According to PBEsol on rescaled r2SCAN geometries, the Al_Mo–Cl_Mo defect pair in cubic Mo (No. 229) (108 sites, pair separation 3.07 Å, site-to-site distance 2.73 Å, zero shared host neighbours) (remark: the same calculation in r2SCAN missed its lab check on indium's pairs in Cu and Ag; may not be converged with the k-mesh) has a binding energy (positive if they attract) of -0.059 eV.